{"formula": "(100) germanium with a 2×1 dimer reconstruction and every dimer atom singly I-terminated", "case": "etch step (*Ge)2(*GeI)GeI + I2(g) → (*Ge)(*GeI)GeI2 + *GeI (I2 breaking the Ge-Ge back bond), 1.28 nm² surface cell", "xc": "HSE06-D3(BJ)//r2SCAN+rVV10", "remark": "not checked against measurements", "adsorption energy E_ads before reaction (negative = exothermic) [eV]": -0.44, "relative energy of the product (separated reactants = 0) [eV]": 0.92}
{"formula": "monoclinic hafnium oxide", "sg": "P21/c", "case": "indium–indium complex (In_Hf–In_Hf), charge state 0", "xc": "r2SCAN", "remark": "such values missed their lab check, which had only other elements", "Hf 4f initial-state CLS (binding-energy scale, perfect-crystal reference) of one atom at a distance of 3.4 Å from the defect centre [eV]": 0.19, "Hf 4f initial-state CLS (binding-energy scale, perfect-crystal reference) of one atom at a distance of 4.2 Å from the defect centre [eV]": 0.20, "initial-state contribution to the Hf 4f XPS binding-energy shift from the pristine crystal, averaged over 2 atoms 4.5 Å from the defect centre [eV]": -0.03}
{"formula": "HNMe2 adsorbed on AlN(10-10), with one F on each top Al and one H on each top N", "case": "1.08 intact molecules per nm²", "xc": "r2SCAN+rVV10", "E_def(surface) [eV]": 0.22, "deformation energy of the adsorbate [eV]": 0.01, "E_int between the deformed adsorbate and surface [eV]": -1.10, "nonlocal vdW term of the adsorption energy [eV]": -0.26}
{"formula": "In2O3 in the amorphous phase", "case": "O atom (of a hydroxyl; neighbours In at 2.17 Å (which has 6 O), In at 2.21 Å (5 O), In at 2.38 Å (6 O); H at 0.971 Å; 0.97 Å from the defect) at interstitial H (charge +1; as a hydroxyl; nearest metals In at 2.7 Å, In at 2.7 Å, In at 2.7 Å, In at 3.2 Å and In at 3.8 Å)", "xc": "r2SCAN", "remark": "not checked against measurements; a learned potential made the glass; the structure isn't a minimum in HSE06; without the cell's charged background, about 0.2 eV higher per unit of positive charge; with the core hole its sign may differ", "initial-state ΔBE(O 1s) vs. the O mean in the defect-free film [eV]": 1.17, "O 1s binding energy shift without final-state effects, relative to the same atom in the absence of the defect [eV]": 1.88}
{"formula": "rock salt magnesium oxide", "case": "vacancy–nitrogen complex (V_Mg–N_O), charge -1, spin 1, about C2v symmetry, nucleus: O with 6 Mg at 2.09 to 2.11 Å, 3.01 Å from the atom with the most spin, mean of 2 alike", "xc": "HSE06", "¹⁷O Fermi contact term [MHz]": 1.35, "electron–nuclear dipolar coupling constant T for ¹⁷O (A∥ = A_iso + 2T) [MHz]": -0.14, "Voronoi spin population of the atom [electrons]": -0.003, "p-projected spin magnetization within the atom's PAW sphere [electrons]": -0.002}
{"formula": "amorphous Si40O70 cell representing SiOₓ at x = 1.75", "case": "reaction Si-Si + HCl → Si-Cl + H-Si of one molecule with one Si-Si bond, one bond selected for low TS energy, r = 2.35 Å, CN(attacked Si) = 3 O + 1 Si, CN(leaving Si) = 3 O + 1 Si, angles to the bond at the leaving atom 102°, 103° and 132°", "xc": "r2SCAN on r2SCAN+rVV10 geometries", "remark": "barely checked against measurements; the glass is a bond-switching model; probably about 0.2 eV too low, to judge by coupled cluster on molecules; the highest of 2 saddles", "ΔE‡ (relative to the separated gas molecule and glass) [eV]": 1.23, "activation barrier ΔE‡ referenced to the molecule's most stable precursor state at the bond [eV]": 1.31}
{"formula": "rhombohedral LaAlO3", "sg": "R-3c", "case": "Co on Al's site, in its lowest form at each charge", "xc": "DD-r2SCAN", "remark": "not checked against measurements", "(0/-1) thermodynamic transition level above the valence band edge [eV]": 3.02}
{"formula": "rutile GeO2", "sg": "P42/mnm", "case": "interstitial Al, charge +3, no free-carrier scattering, averaged over directions", "xc": "PBEsol (partly with r2SCAN force constants) + T-matrix and Boltzmann transport", "remark": "the same calculation in r2SCAN missed its lab check on dopants that give free carriers; the defect's scattering is probably a little low", "threshold defect concentration (10% decrease in lattice thermal conductivity κ_lat, 300 K) [cm⁻³]": 1.3e+19, "threshold defect concentration (50% decrease in lattice thermal conductivity κ_lat, 300 K) [cm⁻³]": 1.9e+20}
{"formula": "oxygen vacancy (V_O) close to the interface between amorphous HfO2 and amorphous Al2O3", "case": "within a-HfO2, 3.0 Å beyond interface 1, first shell of 3 Hf", "xc": "HSE06", "remark": "one site in one model; not converged with the cell's size; a lower structure may be missing; this method missed its lab check", "Fermi level above the amorphous HfO2 VBM at which charge states +2 and 0 have equal formation energy [eV]": 4.04, "CTL (+2/0) depth below the a-HfO2 CBM [eV]": 1.51, "Fermi level above the amorphous Al2O3 VBM at which charge states +2 and 0 have equal formation energy [eV]": 4.20, "CTL (+2/0) depth below the a-Al2O3 CBM [eV]": 1.23}
{"formula": "4H-SiC(000-1), with one H on each top C atom", "case": "etch step (*Si)3CH + NF2(g) → (*Si)3C• + NHF2(g) (NF2• taking H), 0.98 nm² cell", "xc": "RPBE//r2SCAN+rVV10", "remark": "r2SCAN+rVV10 missed its lab check on barriers; on the hexagonally stacked one of this polytype's two terraces; semilocal DFT tends to lower or remove radicals' barriers; the product is barely a minimum", "E(TS) − E(adsorbed products) [eV]": 0.03}
{"formula": "monoclinic zirconia", "sg": "P21/c", "case": "niobium–chlorine complex (Nb_Zr–Cl_O), charge +1, spin 1/2, on the O site with 3 Zr at a mean 2.09 Å, about C1 symmetry, nucleus: O with 1 Nb at 2.12 Å and 3 Zr at 2.18 to 2.43 Å, 2.12 Å from the atom with the most spin", "xc": "HSE06", "¹⁷O Fermi contact term [MHz]": 0.77, "electron–nuclear dipolar coupling constant T for ¹⁷O (A∥ = A_iso + 2T) [MHz]": -2.85, "¹⁷O C_Q [MHz]": 1.84, "η_EFG": 0.74, "Voronoi spin population of the atom [electrons]": 0.019, "p-projected spin magnetization within the atom's PAW sphere [electrons]": 0.002}
{"formula": "hydroxylated α-cristobalite SiO2(101) (single silanols, 4.9 OH/nm²)", "case": "Sb atom (in C6H18BiClSbSi2; bonded to 2 Si and Bi) of the adsorbed product of the step O-BiCl2* + Sb(SiMe3)3 → O-BiCl(Sb(SiMe3)2)* + SiMe3Cl (earlier: BiCl3 binds at O-H and loses Cl as HCl), surface coverage 0.61 nm⁻²", "xc": "PBEsol ΔSCF on r2SCAN+rVV10 geometries", "remark": "not checked against measurements; the product may have lower forms; less sure, as electrons probably drifted into a level that the hole pulls down", "core-level Sb 3d5/2 binding-energy shift (relative to Sb bonded to 3 Si in gaseous Sb(SiMe3)3) [eV]": 0.18}
{"formula": "heavily sodium-doped ZnSe (F-43m, 1.4×10²¹ dopant atoms/cm³ on 6.25% of the zinc sites)", "case": "regularly spaced neutral dopants, constrained to the pristine r2SCAN cell, no SO coupling", "xc": "r2SCAN", "remark": "not checked against measurements", "dopant-induced VB edge shift (host-core reference) [eV]": 0.111, "VBM spectral weight [%]": 92, "Na contribution to the valence band maximum [%]": 0.2, "host-core-aligned shift of the conduction band minimum (CBM) with doping [eV]": 0.222, "conduction-band-edge spectral weight after doping [%]": 93, "Na-projected weight of the conduction-band edge [%]": 0.4}
{"formula": "β-Si3N4", "sg": "P63/m", "case": "Tc on Si's site, net spin 3 μB at charge -4 and 2 μB at charge -5", "xc": "HSE06", "remark": "one charge is never the lowest (negative U); an unsure charge correction; such energies were too low in their lab check", "vertical luminescence energy for conduction-band electron capture, initial defect charge -4 [eV]": 0.53, "vertical defect-to-conduction-band transition energy, initial charge -5 [eV]": 1.77, "vertical emission energy for radiative capture of a hole by the defect in charge state -5 [eV]": 4.00, "vertical photoionisation energy for hole release from charge state -4 [eV]": 5.23}
{"formula": "Ba-deficient perovskite BaZrO3 with 1 Ba-site vacancy and 2 Ba-site Nd per 8 f.u.", "case": "lowest-energy arrangement found, fully relaxed cell, space group Pmm2, pseudocubic a ≤ b ≤ c, monodomain at 0 K, strain held fixed", "xc": "r2SCAN+rVV10 with PBEsol's Born charges and ε∞", "remark": "this method missed its lab check; the cell is polar, so this may be a frozen ferroelectric's response", "mean zero-frequency dielectric permittivity ε(0)": 35.7, "static relative permittivity along the a axis": 32.8, "static ε_r along b": 33.3, "static permittivity parallel to the c axis": 41.1}
{"formula": "amorphous In-Ga oxide (In:Ga = 2:1)", "case": "Ga atom (bonded to 4 O; to 5 O without the defect; 2.33 Å from the defect) at an O vacancy (charge +2; the missing O was bonded to 2 In and 2 Ga; nearest metals Ga at 2.3 Å, Ga at 2.3 Å, In at 2.4 Å, In at 2.4 Å and In at 3.6 Å)", "xc": "LAK on r2SCAN geometries", "remark": "such values missed their lab check; a learned potential made the glass", "⁷¹Ga quadrupolar coupling constant C_Q [MHz]": 19.5}